[ωB97X-D3(BJ)] gas-phase abstraction MoCp2Cl2 + SiCl3 → MoCp2Cl + SiCl4: d(Mo-Cl) for the reacting bond of reactant 1 = 2.44 angstrom, MBO(Mo–Cl) for the reacting bond in the first reactant = 0.91, Hirshfeld charge of Mo in the first reactant = 0.50 e